## α-cristobalite SiO2(101) with 4.9 single silanols per nm², reaction O-H* + Cu(hfac)2 → O-Cu(hfac)* + Hhfac (first ligand exchange), 1.63 nm² cell
RPBE//r²SCAN+rVV10 results
remark: not checked against measurements
precursor-state adsorption energy before reaction (negative = bound): 0.54 eV
ΔE_rxn from the separated reactants to the separated products: 0.92 eV
reaction energy from separated reactants to adsorbed products, before desorption: 1.39 eV
energy needed to release the adsorbed product into the gas phase: -0.47 eV

## Si(111), with one OH on each top Si atom, reaction O-H* + SiH3(NiPr2) → O-SiH3* + HNiPr2 (first ligand exchange), cell area 1.15 nm²
HSE06-D3(BJ)//r²SCAN+rVV10 results
remark: not checked against measurements
energy of adsorption of the unreacted species (exothermic taken as negative): -0.57 eV
ΔE_rxn (separated reactants → separated products): -0.78 eV
reaction energy from isolated reactants to adsorbed products (before desorption): -1.13 eV
energy change on desorption of the product molecule (adsorbed → gas): 0.35 eV